Calculated properties

## bare α-Al2O3(0001), reaction SiH2(NHtBu)2 → SiH2(NHtBu)* + NHtBu* (dissociative adsorption), cell area 1.37 nm²
transition-state theory on rev-vdW-DF2//r2SCAN+rVV10 results
remark: r2SCAN+rVV10 missed its lab check on barriers
log10 of the rate constant of crossing the barrier in s⁻¹ (from the adsorbed state, 100 °C): 5.0
log10 of the rate constant of crossing the barrier in s⁻¹ (from the adsorbed state, 200 °C): 6.8
log10 of the rate constant of crossing the barrier in s⁻¹ (from the adsorbed state, 300 °C): 7.9
log10 of the rate constant of crossing the barrier in s⁻¹ (from the adsorbed state, 400 °C): 8.8

## otherwise H-passivated Ge(110) surface, reaction Si(SiH3)4(g) → Si(SiH3)3* + SiH3* (dissociative adsorption) at two bonded surface atoms (bare Ge and bare Ge), 1.36 nm² supercell
transition-state theory on HSE06-D3(BJ)//r2SCAN+rVV10 results
remark: r2SCAN+rVV10 missed its lab check on barriers
log10 of the rate constant of crossing the barrier in s⁻¹ (from the adsorbed state, 300 °C): 4.3
log10 of the rate constant of crossing the barrier in s⁻¹ (from the adsorbed state, 400 °C): 5.5
log10 of the rate constant of crossing the barrier in s⁻¹ (from the adsorbed state, 500 °C): 6.4

## low-cristobalite SiO2(101) carrying 4.9 single (Q³) SiOH groups per 100 Å², reaction O-SiHMe2* + H2O → O-SiMe2(OH)* + H2 (co-reactant's ligand exchange; following O-H* + SiH2Me2 → O-SiHMe2* + H2; the grafted Si is bonded to one O of the surface), cell area 1.63 nm²
transition-state theory on HSE06-D3(BJ)//r2SCAN+rVV10 results
remark: r2SCAN+rVV10 missed its lab check on barriers
log10 of the rate constant of crossing the barrier in s⁻¹ (from the adsorbed state, 300 °C): -2.3
log10 of the rate constant of crossing the barrier in s⁻¹ (from the adsorbed state, 400 °C): -0.6

## hydroxylated rutile SnO2(110) with 4.7 terminal and 4.7 bridging OH groups per nm², reaction O-H* + O-SnBr3* → (O)2SnBr2* + HBr (later ligand exchange; following O-H* + SnBr4 → O-SnBr3* + HBr; the grafted Sn is bonded to one O and one OH of the surface), 1.29 nm² supercell
transition-state theory on rev-vdW-DF2//r2SCAN+rVV10 results
remark: r2SCAN+rVV10 missed its lab check on barriers; sensitive to the slab's thickness; the products lie above the transition state
log10 of the rate constant of crossing the barrier in s⁻¹ (100 °C): 1.1
log10 of the rate constant of crossing the barrier in s⁻¹ (200 °C): 3.7
log10 of the rate constant of crossing the barrier in s⁻¹ (300 °C): 5.5
log10 of the rate constant of crossing the barrier in s⁻¹ (400 °C): 6.7

## Si(100)-(2×1), with one H on each dimer atom, reaction Si-H* + Ni(iPr-amd)2 → Si-Ni(iPr-amd)* + HiPr-amd (ligand exchange on a hydrogen-ended surface; iPr-amd = N,N'-diisopropylacetamidinato), 1.18 nm² cell
transition-state theory on HSE06-D3(BJ)//r2SCAN+rVV10 results
remark: not checked against measurements; a lower path may exist; a spin crossing wasn't calculated; crowded by its periodic images
log10 of the rate constant of crossing the barrier in s⁻¹ (from the adsorbed state, 100 °C): 4.0
log10 of the rate constant of crossing the barrier in s⁻¹ (from the adsorbed state, 200 °C): 5.9
log10 of the rate constant of crossing the barrier in s⁻¹ (from the adsorbed state, 300 °C): 7.2
log10 of the rate constant of crossing the barrier in s⁻¹ (from the adsorbed state, 400 °C): 8.0

## amorphous Si3N4 with 4.3 NH2 and 4.3 NH per nm², reaction NH2* + H2S → SH* + NH3 (surface group's replacement), cell area 1.16 nm²
transition-state theory on rev-vdW-DF2//r2SCAN+rVV10 results
remark: not checked against measurements; a higher saddle may lie on the way; its edge-sharing tetrahedra may be unusually reactive; one patch of a glass that a learned potential made
log10 of the rate constant of crossing the barrier in s⁻¹ (from the adsorbed state, 300 °C): 3.2
log10 of the rate constant of crossing the barrier in s⁻¹ (from the adsorbed state, 400 °C): 4.4

## otherwise unpassivated GaAs(110) surface, reaction CH3* + H* → CH4(g) (recombinative desorption) at two bonded surface atoms (Ga-CH3 and Sb-H), 1.35 nm² supercell
transition-state theory on RPBE//r2SCAN+rVV10 results
remark: r2SCAN+rVV10 missed its lab check on barriers
log10 of the rate constant of crossing the barrier in s⁻¹ (400 °C): 4.4
log10 of the rate constant of crossing the barrier in s⁻¹ (550 °C): 6.0
log10 of the rate constant of crossing the barrier in s⁻¹ (700 °C): 7.0

## bare GaAs(111)B-(2×2), reaction Ga(C2H5)3(g) → Ga(C2H5)2* + C2H5* (dissociative adsorption) at two atoms of one trimer (bare As and bare As), 1.66 nm² supercell
transition-state theory on r2SCAN+rVV10 results
remark: this method missed its lab check on barriers
log10 of the rate constant of crossing the barrier in s⁻¹ (from the adsorbed state, 400 °C): 2.6
log10 of the rate constant of crossing the barrier in s⁻¹ (from the adsorbed state, 550 °C): 4.4
log10 of the rate constant of crossing the barrier in s⁻¹ (from the adsorbed state, 700 °C): 5.7

## clean Ta(110), reaction F* + H* → HF (ligand's removal by adsorbed hydrogen; following HF → F* + H*), 1.23 nm² supercell
transition-state theory on RPBE//r2SCAN+rVV10 results
remark: not checked against measurements
log10 of the rate constant of crossing the barrier in s⁻¹ (100 °C): -17.5
log10 of the rate constant of crossing the barrier in s⁻¹ (200 °C): -10.7
log10 of the rate constant of crossing the barrier in s⁻¹ (300 °C): -6.3
log10 of the rate constant of crossing the barrier in s⁻¹ (400 °C): -3.2

## bare InN(10-10) surface, reaction AlCl3(g) → AlCl2* + Cl* (dissociative adsorption; AlCl2 goes to the N atom and Cl to the In atom) at two bonded surface atoms (bare In and bare N), 1.61 nm² supercell
transition-state theory on HSE06-D3(BJ)//r2SCAN+rVV10 results
remark: r2SCAN+rVV10 missed its lab check on barriers; the saddle may be that of another motion
log10 of the rate constant of crossing the barrier in s⁻¹ (from the adsorbed state, 400 °C): 8.2
log10 of the rate constant of crossing the barrier in s⁻¹ (from the adsorbed state, 550 °C): 9.0
log10 of the rate constant of crossing the barrier in s⁻¹ (from the adsorbed state, 700 °C): 9.6

## α-AlF3(11-20), ligand transfer F* + AlCl(CH3)2 → Cl* + AlF(CH3)2, which hands Cl to a top Al atom (originally bonded to 5 F), 1.39 nm² cell
transition-state theory on ωB97M-V//r2SCAN+rVV10 results
remark: r2SCAN+rVV10 missed its lab check on barriers; a higher saddle may lie on the way; a lower path may exist; the products lie above the transition state
log10 of the rate constant of crossing the barrier in s⁻¹ (from the adsorbed state, 150 °C): 10.6
log10 of the rate constant of crossing the barrier in s⁻¹ (from the adsorbed state, 250 °C): 10.9
log10 of the rate constant of crossing the barrier in s⁻¹ (from the adsorbed state, 350 °C): 11.1

## LiF (100) surface, ligand transfer F* + NbCl5 → Cl* + NbFCl4, which hands Cl to a top Li atom (originally bonded to 5 F), 1.18 nm² supercell
transition-state theory on HSE06-D3(BJ)//r2SCAN+rVV10 results
remark: r2SCAN+rVV10 missed its lab check on barriers; a higher saddle may lie on the way; a lower path may exist; the products lie above the transition state
log10 of the rate constant of crossing the barrier in s⁻¹ (from the adsorbed state, 150 °C): 2.6
log10 of the rate constant of crossing the barrier in s⁻¹ (from the adsorbed state, 250 °C): 4.6
log10 of the rate constant of crossing the barrier in s⁻¹ (from the adsorbed state, 350 °C): 5.9

## clean (10-10) facet of wurtzite-phase ZnO, reaction AlMe2(OiPr) → AlMe(OiPr)* + Me* (dissociative adsorption), 1.34 nm² supercell
transition-state theory on rev-vdW-DF2//r2SCAN+rVV10 results
remark: r2SCAN+rVV10 missed its lab check on barriers
log10 of the rate constant of crossing the barrier in s⁻¹ (from the adsorbed state, 100 °C): 10.1
log10 of the rate constant of crossing the barrier in s⁻¹ (from the adsorbed state, 200 °C): 10.6
log10 of the rate constant of crossing the barrier in s⁻¹ (from the adsorbed state, 300 °C): 10.9
log10 of the rate constant of crossing the barrier in s⁻¹ (from the adsorbed state, 400 °C): 11.1

## clean GaN(10-10) with its in-plane lattice constants changed by +1.5%, reaction NH3(g) → NH2* + H* (dissociative adsorption; NH2 goes to the Ga atom and H to the N atom) at two bonded surface atoms (bare Ga and bare N), 1.35 nm² supercell
transition-state theory on r2SCAN+rVV10 results
remark: this method missed its lab check on barriers
log10 of the rate constant of crossing the barrier in s⁻¹ (from the adsorbed state, 700 °C): 9.6
log10 of the rate constant of crossing the barrier in s⁻¹ (from the adsorbed state, 900 °C): 10.2
log10 of the rate constant of crossing the barrier in s⁻¹ (from the adsorbed state, 1100 °C): 10.7

## clean Si(001)-(2×1) under +3.0% biaxial strain, reaction In (adatom) + Si (top layer) → In (top layer) + Si (adatom) (an adatom's exchange into the top layer), 2.51 nm² supercell
transition-state theory on rev-vdW-DF2//r2SCAN+rVV10 results
remark: not checked against measurements; a bare dimer is flat rather than buckled in some state; a structure isn't fully relaxed; its electronic state is in doubt; on this stretched face a flat dimer may be lower
log10 of the rate constant of crossing the barrier in s⁻¹ (400 °C): -0.3
log10 of the rate constant of crossing the barrier in s⁻¹ (600 °C): 2.7
log10 of the rate constant of crossing the barrier in s⁻¹ (800 °C): 4.5
log10 of the rate constant of crossing the barrier in s⁻¹ (1000 °C): 5.8

## hydroxylated monoclinic HfO2(-111), with 2.3 terminal OH and 2.3 bridging OH per nm², reaction O-H* + SnI4 → O-SnI3* + HI (first ligand exchange), cell area 1.31 nm²
transition-state theory on HSE06-D3(BJ)//r2SCAN+rVV10 results
remark: r2SCAN+rVV10 missed its lab check on barriers; the products lie above the transition state
log10 of the rate constant of crossing the barrier in s⁻¹ (from an intermediate, 100 °C): 0.4
log10 of the rate constant of crossing the barrier in s⁻¹ (from an intermediate, 200 °C): 3.2
log10 of the rate constant of crossing the barrier in s⁻¹ (from an intermediate, 300 °C): 5.1
log10 of the rate constant of crossing the barrier in s⁻¹ (from an intermediate, 400 °C): 6.4

## TiO2 (anatase, clean (101) surface), reaction SiH3* → SiH2* + H* (further dissociation; following SiH3(NiPr2) → SiH3* + NiPr2*; the grafted Si is bonded to one O of the surface), 1.16 nm² supercell
transition-state theory on RPBE//r2SCAN+rVV10 results
remark: not checked against measurements
log10 of the rate constant of crossing the barrier in s⁻¹ (100 °C): 2.2
log10 of the rate constant of crossing the barrier in s⁻¹ (200 °C): 4.3
log10 of the rate constant of crossing the barrier in s⁻¹ (300 °C): 5.7
log10 of the rate constant of crossing the barrier in s⁻¹ (400 °C): 6.7

## otherwise clean GaSb(110), reaction CH3* → CH2* + H* (decomposition of an adsorbed fragment; the group's H moves to a surface Ga atom that is two bonds from its site, and its C atom bonds to a surface Sb atom that is bonded to its site) at two bonded surface atoms (Ga-CH3 and Sb-H), 1.58 nm² cell
transition-state theory on rev-vdW-DF2//r2SCAN+rVV10 results
remark: r2SCAN+rVV10 missed its lab check on barriers; a structure isn't fully relaxed
log10 of the rate constant of crossing the barrier in s⁻¹ (400 °C): -8.5
log10 of the rate constant of crossing the barrier in s⁻¹ (550 °C): -4.6
log10 of the rate constant of crossing the barrier in s⁻¹ (700 °C): -1.9

## bare a-InGaZnO4, reaction TiCl4 → TiCl3* + Cl* (dissociative adsorption), cell area 1.16 nm²
transition-state theory on HSE06-D3(BJ)//r2SCAN+rVV10 results
remark: r2SCAN+rVV10 missed its lab check on barriers; a lower path may exist; one patch of a glass that a learned potential made
log10 of the rate constant of crossing the barrier in s⁻¹ (from the adsorbed state, 100 °C): 7.0
log10 of the rate constant of crossing the barrier in s⁻¹ (from the adsorbed state, 200 °C): 8.2
log10 of the rate constant of crossing the barrier in s⁻¹ (from the adsorbed state, 300 °C): 8.9
log10 of the rate constant of crossing the barrier in s⁻¹ (from the adsorbed state, 400 °C): 9.4

## LaF3(0001), ligand transfer F* + AlCl(CH3)2 → CH3* + AlFCl(CH3), which hands CH3 to a top La atom (originally bonded to 9 F; already with 2 CH3 in place of as many F), 1.33 nm² cell
transition-state theory on HSE06-D3(BJ)//r2SCAN+rVV10 results
remark: r2SCAN+rVV10 missed its lab check on barriers; a higher saddle may lie on the way; the products lie above the transition state
log10 of the rate constant of crossing the barrier in s⁻¹ (from the adsorbed state, 150 °C): -12.8
log10 of the rate constant of crossing the barrier in s⁻¹ (from the adsorbed state, 250 °C): -8.0
log10 of the rate constant of crossing the barrier in s⁻¹ (from the adsorbed state, 350 °C): -4.7

## bare bixbyite-type Y2O3(111), ligand transfer O* + NbCl5 → O-NbCl4* + Cl*, which hands Cl to a top Y atom (originally bonded to 5 O), 1.94 nm² supercell
transition-state theory on rev-vdW-DF2//r2SCAN+rVV10 results
remark: not checked against measurements; a higher saddle may lie on the way; the ligand ends on another atom
log10 of the rate constant of crossing the barrier in s⁻¹ (from the adsorbed state, 150 °C): -6.0
log10 of the rate constant of crossing the barrier in s⁻¹ (from the adsorbed state, 250 °C): -2.4
log10 of the rate constant of crossing the barrier in s⁻¹ (from the adsorbed state, 350 °C): 0.1

## AlN(10-10), with one NH2 on each top Al and one H on each top N, reaction N-H* + N-Ta(NH2)4* → (N)2Ta(NH2)3* + NH3 (condensation; following N-H* + TaCl5 → N-TaCl4* + HCl and then N-TaCl4* + NH3 → N-TaCl3(NH2)* + HCl and then N-TaCl3(NH2)* + NH3 → N-TaCl2(NH2)2* + HCl and then N-TaCl2(NH2)2* + NH3 → N-TaCl(NH2)3* + HCl and then N-TaCl(NH2)3* + NH3 → N-Ta(NH2)4* + HCl; the grafted Ta is bonded to one N of the surface), 0.93 nm² cell
transition-state theory on HSE06-D3(BJ)//r2SCAN+rVV10 results
remark: not checked against measurements; a surface group had already gained or lost an atom, unlike in the equation; the products lie above the transition state; the starting fragment isn't quite the equation's
log10 of the rate constant of crossing the barrier in s⁻¹ (from an intermediate, 100 °C): 6.6
log10 of the rate constant of crossing the barrier in s⁻¹ (from an intermediate, 200 °C): 7.9
log10 of the rate constant of crossing the barrier in s⁻¹ (from an intermediate, 300 °C): 8.7
log10 of the rate constant of crossing the barrier in s⁻¹ (from an intermediate, 400 °C): 9.4